Simulation summary

formula & space group & theory & calculated E_gap with SO coupling [eV] & density [g/cm^3] & formation energy with respect to competing phases [meV per atom] \\
\hline
CeHf7O16 & P-1 & HSE06 hybrid DFT & 3.91 & 9.56 & 28 \\